Simulation summary

Within HSE06 on r²SCAN geometries, substitutionally Sb-doped MgZnO2 (Pmc21, 12.5% of Zn sites, 2.6×10²¹ cm⁻³) (ordered alloy, periodic array of neutral dopants, at the undoped r2SCAN lattice, site symmetry m, no spin-orbit coupling) (remark: not checked against measurements; the host is distorted throughout the cell; another form is close in energy, and other methods may prefer it) is found to have a calculated E_LUMO − E_HOMO of the doped cell over the sampled k-points of 1.062 eV.